DFT results

Compound & Case & Functional & Remark & 0 K bond dissociation energy [eV] \\
\hline
cleavage of the MoF$_2$Cl$_2$–F bond in gas-phase MoF$_3$Cl$_2$ & - & ωB97M-V//ωB97X-D3(BJ) & not checked against measurements & 3.59 \\
gas-phase dissociation RhCp(CO)(PMe3) → RhCp(PMe3) + CO & - & r2SCAN-D4//ωB97X-D3(BJ) & not checked against measurements; a ground state's spin is unsure & 2.82 \\
cleavage of the W(OH)–O bond in gas-phase WO(OH) & - & r2SCAN-D4//ωB97X-D3(BJ) & not checked against measurements; a ground state's spin is unsure & 8.15 \\
cleavage of the SiF$_2$(NH$_2$)–F bond in gas-phase SiF$_3$(NH$_2$) & - & r2SCAN-D4//ωB97X-D3(BJ) & not checked against measurements & 6.84 \\
gas-phase dissociation SiF(NHMe) → Si(NHMe) + F & - & ωB97M-V//ωB97X-D3(BJ) & not checked against measurements & 6.39 \\
the gas-phase dissociation SeMe(iPr) → Se(iPr) + CH3 & - & ωB97M-V//ωB97X-D3(BJ) & not checked against measurements & 2.63 \\
gas-phase dissociation Hf(EtCp)(NMe2)2 → Hf(EtCp)(NMe2) + NMe2 & - & B2GP-PLYP-D3(BJ)//ωB97X-D3(BJ) & not checked against measurements & 4.12 \\
the gas-phase dissociation AlMe(NEtMe) → Al(NEtMe) + CH3 & - & PBE0-D3(BJ)//ωB97X-D3(BJ) & not checked against measurements & 1.73 \\
the gas-phase dissociation TeH(NCO) → Te(NCO) + H & - & ωB97M-V//ωB97X-D3(BJ) & not checked against measurements & 2.54 \\
cleavage of the Zr(OH)–O bond in gas-phase ZrO(OH) & - & r2SCAN-D4//ωB97X-D3(BJ) & not checked against measurements & 7.94 \\
cleavage of the TeO$_2$Br–Br bond in gas-phase TeO$_2$Br$_2$ & - & B2GP-PLYP-D3(BJ)//ωB97X-D3(BJ) & not checked against measurements & 1.75 \\
the gas-phase dissociation Mo(CO)4(NMe3) → Mo(CO)3(NMe3) + CO & - & B2GP-PLYP-D3(BJ)//ωB97X-D3(BJ) & not checked against measurements & 1.59 \\
gas-phase dissociation MoPhF5 → MoPhF4 + F & - & r2SCAN-D4//ωB97X-D3(BJ) & not checked against measurements & 3.46 \\
cleavage of the BH(PH$_3$)–H bond in gas-phase BH$_2$(PH$_3$) & - & ωB97M-V//ωB97X-D3(BJ) & not checked against measurements & 4.22 \\
gas-phase dissociation PtMe2(cod) → PtMe2 + cod & cod: 1,5-cyclooctadiene & ωB97M-V//ωB97X-D3(BJ) & not checked against measurements & 2.54 \\
reaction CuCl(C$_2$H$_4$)(g) → CuCl(g) + C$_2$H$_4$(g) & - & r2SCAN-D4//ωB97X-D3(BJ) & not checked against measurements & 2.04 \\
reaction SiF$_3$(O$_2$CH)(g) → SiF$_3$(g) + O$_2$CH(g) & - & CCSD(T)//ωB97X-D3(BJ) & not checked against measurements & 5.60 \\
gas-phase dissociation GaCl2(NMe2) → GaCl(NMe2) + Cl & - & CCSD(T)//ωB97X-D3(BJ) & not checked against measurements & 4.39 \\
the gas-phase dissociation Ir(EtCp)(cod) → Ir(EtCp) + cod & cod: 1,5-cyclooctadiene & r2SCAN-D4//ωB97X-D3(BJ) & not checked against measurements & 5.26 \\
cleavage of the WS$_2$–O bond in gas-phase WOS$_2$ & - & CCSD(T)//ωB97X-D3(BJ) & not checked against measurements; some of this molecule's thresholds have a large triples correction; a ground state's spin is unsure & 6.58 \\
cleavage of the POBr$_2$–Br bond in gas-phase POBr$_3$ & - & ωB97M-V//ωB97X-D3(BJ) & not checked against measurements & 2.76 \\
gas-phase dissociation C2H3F → CHF=CH + H & parent molecule: fluoroethylene & ωB97M-V//ωB97X-D3(BJ) & not checked against measurements & 4.91 \\
the gas-phase dissociation BBr3(SMe2) → BBr2(SMe2) + Br & - & ωB97M-V//ωB97X-D3(BJ) & not checked against measurements & 3.94 \\
gas-phase dissociation BuPO3H2 → CH3CHCH2CH2P(O)(OH)2 + H & parent molecule: butylphosphonic acid & B2GP-PLYP-D3(BJ)//ωB97X-D3(BJ) & not checked against measurements & 4.10 \\